ωB97M-V//r2SCAN+rVV10 run on amorphous HfO2 with 6.7 OH per 100 Å² of surface, reaction [C6H4FN]H* + Hf(NMe2)4 → [C6H4FN]Hf(NMe2)3* + HNMe2 (Hf(NMe2)4 = tetrakis(dimethylamido)hafnium) at a full inhibitor layer of FC6H4NH2 (bound by FC6H4NH2 + OH* → C6H5NF* + H2O; 3.3 per nm²), less one molecule per cell,, 1.19 nm² supercell (remark: not checked against measurements; one patch of a glass that a learned potential made; other bonds change too) finished: adsorbed-product state energy with respect to the isolated reactants = -1.46 eV, reaction energy from the separated reactants to the separated products = -1.01 eV
rev-vdW-DF2//r2SCAN+rVV10 run on α-cristobalite SiO2(101) with 4.9 Cl per nm², reaction Cl* + RuO4 → RuO4Cl* (bound by one of its O in the place of that Cl), 1.63 nm² cell (remark: r2SCAN+rVV10 missed its lab check on barriers) finished: activation barrier from the adsorbed state = 1.30 eV, transition-state energy relative to the separated reactants = 1.02 eV